Q: What does r2SCAN+rVV10 on rev-vdW-DF2 geometries give for an ordered monolayer of the phosphonic acid C2H7O3P (R-PO(OH)2 → RPO3H* + ½ H2, R = ethyl) on clean Ir(111) (areal density 4.49 nm⁻², 2-molecule supercell) (remark: not checked against measurements)?
A: The substrate workfunction (WF) before SAM deposition is 5.64 eV.

Task: estimate the optB88-vdW on rev-vdW-DF2 geometries result for an ordered monolayer of the carboxylic acid C12H24O2 (R-COOH → RCOO* + ½ H2, R = undecyl) on bare RuAl(110) (5.32 molecules per nm², 2 per cell) (remark: not checked against measurements; r2SCAN+rVV10's magnetism here may be an artefact; noisy by about 0.05 eV).
Answer: substrate workfunction (WF) before SAM deposition 4.91 eV

Task: estimate the optB88-vdW on rev-vdW-DF2 geometries result for an ordered monolayer of the thiol C11H25NS (R-SH → RS* + ½ H2, R = 11-aminoundecyl) on clean Ni(111) (areal density 4.81 nm⁻², 1-molecule supercell) (remark: not checked against measurements; noisy by about 0.05 eV).
Answer: substrate workfunction (WF) before SAM deposition 5.39 eV

Task: estimate the optB88-vdW on rev-vdW-DF2 geometries result for an ordered monolayer of the sulfonic acid C4H10O3S (R-SO3H → RSO3* + ½ H2, R = butyl) on bare Rh(111) (4.02 molecules per nm², 1 per cell) (remark: not checked against measurements; noisy by about 0.05 eV).
Answer: substrate workfunction (WF) before SAM deposition 5.45 eV